r²SCAN predicts that a missing N atom next to a Hf dopant on a Si site in β-Si$_3$N$_4$ (nitrogen site having 3 silicon neighbours, mean distance 1.74 Å, excess of spin-up over spin-down worth 1 μB at charge -2 and 0 μB at charge -3) (remark: such barriers missed their lab check, and real ones can be far lower) has a classical capture barrier from the configuration-coordinate curves (electron capture at charge -2) of 0.13 eV and a Marcus capture barrier (electron capture at charge -2) of 0.14 eV.
r²SCAN ΔSCF predicts that an O atom (neighbours Ga at 1.81 Å (which has 4 O), Ga at 1.84 Å (4 O), Ga at 2.04 Å (3 O); 2.94 Å from the defect) at an O vacancy (charge 0; the missing O was bonded to 4 Ga; nearest metals Ga at 1.5 Å, Ga at 2.0 Å, Ga at 2.3 Å, Ga at 2.4 Å and Ga at 3.3 Å) in amorphous In-Ga oxide (In:Ga = 1:5) (remark: not checked against measurements; a learned potential made the glass) has a core-level O 1s binding-energy shift (relative to its element's mean in the defect-free film) of 0.09 eV.
GGA-PBEsol predicts that the band of the antisymmetric deformation of CH3 bonded to two Zn (2 modes per cell) at the reacting site after the step AlMe2* → AlMe* + Me* (earlier: AlMe3 monomer dissociates at its bond to Me) on pristine amorphous InGaZnO$_4$ (cell area 1.2 nm²) (remark: such values missed their lab check in r2SCAN+rVV10; one small patch, and a learned potential made the glass; the product may have lower forms) has a harmonic wavenumber (intensity-weighted mean) of 1382 cm-1.
r²SCAN+rVV10 predicts that the band of the O-H stretch of OH bonded to Mg and Si (one mode per cell) at the reacting site after the step O-SiMe3* + MgCp2 → O-Mg(C5H5)* + Si(C5H5)Me3 (earlier: SiMe3(NMe2) binds at O-H and loses NMe2 as HNMe2) on alpha-cristobalite SiO$_2$ (101) surface carrying 4.9 × 10¹⁴ single silanols/cm² (cell area 1.6 nm²) (remark: such values missed their lab check in r2SCAN+rVV10; the product may have lower forms) has a harmonic wavenumber of 3754 cm-1, an anharmonic wavenumber (Morse estimate) of 3566 cm-1 and a harmonic wavenumber with D in place of H of 2732 cm-1.
harmonic transition-state theory on RPBE//rev-vdW-DF2 gives the reaction Ti(CH3CH(CH3)O)4* → Ti(CH3CH(CH3)O)3(CH3C(CH3)O)* + H* on Si-terminated C54-TiSi2(111) precovered with 3.3 N(CH3)2 per nm² (1.82 nm² cell) (remark: may be too fast, as any rise to the separated fragments isn't counted) a log10 of the reaction probability per collision from the gas (300 °C, if the layer doesn't block it) of -23.2.
DD-r²SCAN gives O at an interstitial site next to N at an interstitial site in diamond cubic Si (Fd-3m) (net spin moment: 1 μB for charge 0, 0 μB for charge -1) (remark: one charge is never the lowest (negative U); such values missed their lab check) a relaxation energy (charge 0, from the geometry of charge -1) of 0.22 eV, a Huang Rhys factor (charge 0, from the geometry of charge -1) of 11, an effective phonon energy (charge 0, along the 0/-1 configuration coordinate) of 20 meV, a relaxation energy (charge -1, from the geometry of charge 0) of 0.18 eV, a Huang Rhys factor (charge -1, from the geometry of charge 0) of 9.0 and an effective phonon energy (charge -1, along the 0/-1 configuration coordinate) of 19 meV.
r²SCAN+rVV10 gives CO* on rutile GeO$_2$(110) fluorinated with 5.6 on-top and 5.6 bridging F per nm² (molecular adsorption, coverage 0.93 nm⁻²) (remark: not checked against measurements; depends on the slab's thickness) an adsorption energy (negative if bound) of -0.17 eV.
optB86b-vdW on r²SCAN geometries predicts that an Os dopant on a Ni site in NiSi$_2$ (Fm-3m) (remark: not checked against measurements) has a solution energy (against bulk Os and bulk Ni) of -0.02 eV.
r²SCAN on HSE06 geometries predicts that Li at an interstitial site next to a N dopant on an O site in m-HfO$_2$ (charge -1, spin 1/2, on the O site with 4 Hf at a mean 2.20 Å, about C1 symmetry, nucleus: O with 4 Hf at 2.10 to 2.27 Å, 2.22 Å from the atom with the most spin) (remark: this charge is never the stable one; in a test radical the isotropic part was over 25% off the all-electron value) has an isotropic ¹⁷O hyperfine coupling a of -16.0 MHz and an axial ¹⁷O hyperfine coupling b (A∥ = a + 2b) of -7.79 MHz.
LDA + Kubo-Greenwood on PBEsol geometries predicts that a random distribution of Cu on the Ni sublattice of NiSi (Pnma) (12.0 defects per 100 lattice sites, i.e. 24% of the Ni sublattice, static lattice, directionally averaged) (remark: a cell changed shape, which a film might not allow) has a residual resistivity of 15.2 μΩ cm and a residual resistivity per defect concentration of 1.3 μΩ cm per % of sites.
HSE06 on r²SCAN geometries gives an In atom (bonded to 6 O; 3.56 Å from the defect) at an O vacancy (charge 0; the missing O was bonded to 2 In and 1 Ga; nearest metals In at 1.6 Å, Ga at 1.7 Å, In at 2.6 Å, In at 3.3 Å and In at 3.6 Å) in amorphous In-Ga mixed oxide with a molar In-to-Ga ratio of 2:1 (remark: such values missed their lab check, which had only other elements; a learned potential made the glass) a quadrupole coupling C_Q of ¹¹⁵In of 58 MHz.
HSE gives an Y dopant on a Hf site next to a N dopant on an O site in HfZrO$_4$ (Pc) (polar orthorhombic phase, Hf and Zr in alternate (001) planes, charge +3, spin 1/2, on the O site with 2 Hf and 1 Zr at a mean 2.11 Å, about C1 symmetry, nucleus: N with 2 O at 1.33 to 1.35 Å, 2 Zr at 2.26 to 2.74 Å and 1 Y at 2.34 Å, part of the defect and with the most spin) a net p spin on the atom (in its PAW sphere) of 0.396 electrons.
r²SCAN predicts that C on O's site in α-Al2O3 (R-3c) (net spin 1 μB at charge -1 and 0 μB at charge -2, in a metastable form at charge -2) (remark: this method missed its lab check) has a transition level above valence band (-1/-2) of 4.88 eV and a transition level below conduction band (-1/-2) of 2.27 eV.
RPBE on r²SCAN geometries predicts that a Na dopant on a Pt site in PtAl$_2$ (Fm-3m) (remark: not checked against measurements) has a solution energy (against bulk Na and bulk Pt) of 4.45 eV.
HSE predicts that (V_N + H) near the interface of GaN(0001) with overlying Al$_2$SiO$_5$ (Al$_2$SiO$_5$/GaN interface 1, gallium-polar (0001) orientation of the GaN, 1.5 Å into the GaN) (remark: one site in one model; the defect moves or rebonds away from this site; includes a wider rearrangement of the stack; the passivant doesn't stay bonded at the defect; its depth differs with its charge; not checked against measurements) has a passivation reaction energy (negative if exothermic) exchanging atoms with H2 molecules (Fermi level at mid-gap of GaN) of 0.42 eV.
r²SCAN gives In2O3 (Ia-3) with Bi on 3.12% of the In sites (9.5×10²⁰ cm⁻³) (periodic array of neutral dopants, site beside 6 O, at the undoped r2SCAN lattice, site symmetry -3, no spin-orbit coupling) (remark: not checked against measurements; another form is close in energy, and other methods may prefer it) a band velocity relative to the undoped band's (corrected for the array's band folding, conduction band, at the level that one electron per dopant would reach) of 0.95, a spectral weight kept by the unfolded band (conduction band, at the level that one electron per dopant would reach) of 82 %, a share of the band on Bi (conduction band, at the level that one electron per dopant would reach) of 2.2 % and a share of the band on the replaced atom before doping (conduction band, at the level that one electron per dopant would reach) of 1.8 %.
DD-PBE0 on HSE06 geometries gives a Fe dopant on an Al site in wurtzite AlN (P6$_3$mc) (charge -1, spin 2, about Cs symmetry, nucleus: Al with 4 N at 1.84 to 1.91 Å, 3.11 Å from the atom with the most spin, mean of 2 alike) (remark: the isotropic part lacks core polarization) an isotropic ²⁷Al hyperfine coupling a of 1.94 MHz and an axial ²⁷Al hyperfine coupling b (A∥ = a + 2b) of 0.59 MHz.
transition-state theory on r²SCAN+rVV10 gives a single Sn adatom at a B step (with a triangular microfacet) of Cu(111) (remark: this method missed its lab check on barriers; the prefactor is assumed, and may be tenfold off) a rate per path of descending the step by exchange (25 °C) of 2.9e+10 s⁻¹.
rev-vdW-DF2 gives CO overlayer on Ti$_5$Si$_3$(0001) with both Si and Ti exposed (surface cell area 1.44 nm²) (remark: not checked against measurements) a mean adsorption energy per adsorbate (negative if bound) (2.8 per nm²) of -2.21 eV and a mean adsorption energy per adsorbate (negative if bound) (4.2 per nm²) of -1.84 eV.
r²SCAN predicts that B on Mg's site next to Sc on Mg's site in MgO (Fm-3m) (charge +1, Cs symmetry, local vibrational mode: the highest of 3) (remark: its lab check passed, but had no case like this) has an isotope shift of the harmonic wavenumber (¹⁰B in place of ¹¹B at the defect's B) of 26.3 cm-1.
r²SCAN-D4/SMD//B3LYP-D4 gives Zn-Se bond breaking by HF(aq) in ZnSe modeled as a Zn(OH)(H$_2$O)$_2$-SeH cluster (3 added explicit waters, c(etchant) = 1 mol/L, via initial addition of the new group to the metal) (remark: this method missed its lab check; the change with temperature is unreliable; the metal has fewer neighbors than in many solids, so may react far more easily than its film; the metal may hold too few waters; ωB97M-V's barriers on metals are below measured ones) a log10 of the Eyring rate per bond in s⁻¹ (80 °C, 1 mol/L of etchant) of 3.9.
G0W0@ωB97X-D3(BJ)//ωB97X-D3(BJ) gives gaseous FeOBr2 (name: dibromooxoiron) (remark: not checked against measurements) a binding energy of occupied level 13 (counted from the highest, with levels of like energy grouped) of 13.1 eV, a binding energy of occupied level 14 (counted from the highest, with levels of like energy grouped) of 13.1 eV, a binding energy of occupied level 15 (counted from the highest, with levels of like energy grouped) of 13.4 eV, a binding energy of occupied level 16 (counted from the highest, with levels of like energy grouped) of 13.4 eV, a binding energy of occupied level 17 (counted from the highest, with levels of like energy grouped) of 14.5 eV and a binding energy of occupied level 18 (counted from the highest, with levels of like energy grouped) of 15.6 eV.
r²SCAN+rVV10 predicts that a C atom (bonded to 2 H, C and Ru) of intact adsorbed RuCpEt(CO)2 on hydroxylated monoclinic ZrO$_2$(-111) surface (4.5 bridging OH/nm²) (adsorbate coverage of 0.75 per nm²) has a bond length C-H of 1.09 Å, a bond length C-C of 1.52 Å, a bond length C-Ru of 2.16 Å and a height above the adsorbate-free surface's top heavy atom of 4.0 Å.
r²SCAN+rVV10 predicts that ZnEt2 adsorbed on GaN(0001), with H on three in four of the top Ga atoms (coverage 0.95 per nm², intact) (remark: not checked against measurements; partly dissociated, with a bond stretched by over 18%; the slab has an unscreened polarization field; at best metastable, as a reacted form is lower in r2SCAN+rVV10; a bond of the surface opens) has an adsorption energy (negative if bound) of -1.63 eV.